First-principles data

* Rb2GeBr3Cl2I (No. 1), ordered Cm structure with 40% unlike-atom pairs: HSE06 (remark: doubtful: it includes the strain energy of another functional's geometry) energy relative to the Cm order with 60% unlike pairs 4.310 meV/atom